one added water molecule (whole or as two hydroxyls) in amorphous InGaZnO4 of low density (5.53 g/cm³), at a site beside a void where it rests at charge 0 as two hydroxyls, with O bonded to In at 2.14 Å, In at 2.21 Å, In at 2.26 Å, and O bonded to In at 2.14 Å, In at 2.20 Å, Fermi level at the conduction band minimum, against water vapour | HSE (remark: a learned potential made the glass; not checked against measurements, and a related check on crystals missed; without dispersion; one site in one model) | E_f (q = 0) -1.28 eV
CH3CHCHC adsorbed on Ir(111) | optB88-vdW//rev-vdW-DF2 (remark: the same calculation in rev-vdW-DF2 missed its lab check) | formation energy (reference species: CH₄(g), H₂(g)) 2.87 eV